Simulation summary

| Crystal | Space group | Case | Method | Remark | Result |
|---|---|---|---|---|---|
| SrCa5O6 | C2/m | - | r2SCAN | - | unit-cell parameter a 5.954 Å; lattice parameter b 10.31 Å; unit-cell edge length c 5.949 Å |
| Ti6Ni7Al16 | Fm-3m | Si_Al defect (12-fold site), 1 in 16 | r2SCAN | - | unit-cell parameter a 11.70 Å; average bond length at the dopant site (12 nearest neighbors) 2.643 Å; volumetric strain based on volume per atom -0.944 % |
| TiRhCoSn | F-43m | Zn_Sn defect, 1 in 8 | r2SCAN | not the ground state | unit-cell parameter a 6.185 Å; average bond length at the dopant site (8 nearest neighbors) 2.627 Å; volumetric strain based on volume per atom -1.475 % |
| Cu2C3S3 | P-1 | - | r2SCAN | - | unit-cell parameter a 3.887 Å; lattice parameter b 8.230 Å; unit-cell edge length c 8.318 Å |
| La2YSnN | P2/m | Zr_Y defect, 1 in 6 | r2SCAN | - | unit-cell parameter a 4.737 Å; lattice parameter b 5.147 Å; unit-cell edge length c 5.146 Å; average bond length at the dopant site (2 nearest neighbors) 2.241 Å; volumetric strain based on volume per atom -0.534 % |
| In4Ga3P7 | Cm | - | r2SCAN | - | unit-cell parameter a 6.993 Å; lattice parameter b 4.037 Å; unit-cell edge length c 23.30 Å |
| BaMoO3 | P63/mmc | - | r2SCAN | - | unit-cell parameter a 5.850 Å; unit-cell edge length c 9.311 Å |
| Pd4As | P-421c | - | r2SCAN | - | unit-cell parameter a 5.207 Å; unit-cell edge length c 5.712 Å; crystal density 10.73 g/cc; mean distance to the closest neighbouring atom 2.463 Å; shortest nearest-neighbor distance 2.463 Å |
| Pd5Si | Cmcm | - | r2SCAN | - | unit-cell parameter a 2.902 Å; lattice parameter b 15.86 Å; unit-cell edge length c 7.609 Å |
| In2AlN2As | Imm2 | Ge_In defect, 1 in 10 | r2SCAN | - | unit-cell parameter a 3.691 Å; lattice parameter b 10.56 Å; unit-cell edge length c 5.235 Å; average bond length at the dopant site (3 nearest neighbors) 1.947 Å; volumetric strain based on volume per atom -1.244 % |
| Mn2Fe3Pt2Ni3 | P4mm | - | r2SCAN | not the ground state | unit-cell parameter a 2.731 Å; unit-cell edge length c 17.24 Å |
| MgCdSSe | P3m1 | - | HSE06 | - | unit-cell parameter a 4.198 Å; unit-cell edge length c 13.58 Å; crystal density 3.972 g/cc; mean distance to the closest neighbouring atom 2.533 Å; shortest nearest-neighbor distance 2.451 Å |
| KBa2SbO | C2/m | - | HSE06 | - | unit-cell parameter a 5.396 Å; unit-cell edge length c 5.275 Å; crystal density 4.882 g/cc; mean distance to the closest neighbouring atom 2.889 Å; average nearest-neighbor distance around Sb (CN = 12) 3.787 Å |
| SnPtS3Se | Cm | P_Se defect (next to 3 Sn), 1 in 6 | r2SCAN+D3(BJ) | - | unit-cell parameter a 12.88 Å; lattice parameter b 3.667 Å; unit-cell edge length c 12.57 Å; average bond length at the dopant site (3 nearest neighbors) 2.562 Å; volumetric strain based on volume per atom -3.096 % |
| Hf3Ti2N5 | I4/mmm | Ta_Hf defect (site 2 of 2), 1 in 15 | r2SCAN | - | unit-cell parameter a 3.126 Å; unit-cell edge length c 22.20 Å; average bond length at the dopant site (6 nearest neighbors) 2.222 Å; volumetric strain based on volume per atom -0.380 % |
| cesium tetrafluoroaluminate (CsAlF4) | P-62m | Hg_Al defect, 1 in 6 | r2SCAN | - | unit-cell parameter a 9.591 Å; unit-cell edge length c 3.793 Å; average bond length at the dopant site (6 nearest neighbors) 2.157 Å; volumetric strain based on volume per atom 4.524 % |
| Hf3GaC | Cmcm | - | PBEsol | - | unit-cell parameter a 3.339 Å; lattice parameter b 11.26 Å; unit-cell edge length c 8.840 Å |
| Fe5Co3B8 | Cm | - | PBEsol | - | unit-cell parameter a 10.39 Å; lattice parameter b 6.006 Å; unit-cell edge length c 3.915 Å |
| Ga8Te3Se5 | - | As_Se defect (site 1 of 5) in a sheet, 20% As | r2SCAN | - | unit-cell parameter a 3.937 Å; lattice parameter b 13.53 Å; z_max − z_min of the atomic positions 4.925 Å; average bond length at the dopant site (3 nearest neighbors) 2.421 Å; areal strain based on area per atom 1.460 % |
| GaAl3N3P | Cm | - | r2SCAN | - | unit-cell parameter a 5.636 Å; lattice parameter b 3.254 Å; unit-cell edge length c 22.00 Å |
| Cd2ZnS2Se | Cm | - | r2SCAN | - | unit-cell parameter a 7.135 Å; lattice parameter b 12.24 Å; unit-cell edge length c 4.098 Å |
| CaIrSn | - | (100)-oriented slab, about 11 Å thick (on the ordered crystal's own axes) | PBEsol | - | unit-cell parameter a 4.382 Å; lattice parameter b 7.051 Å; mean distance to the closest neighbouring atom 2.713 Å; z_max − z_min of the atomic positions 9.395 Å |
| TiMoCu | P4/nmm | - | r2SCAN | - | unit-cell parameter a 3.136 Å; unit-cell edge length c 8.834 Å |
| Ga2AlN2As | Pm | - | r2SCAN | - | unit-cell parameter a 5.961 Å; lattice parameter b 3.437 Å; unit-cell edge length c 8.431 Å |